DFT results

Sc₅InN₆ (No. 12)
functional: DFT-PBE
formation energy per atom: -1.52 eV atom⁻¹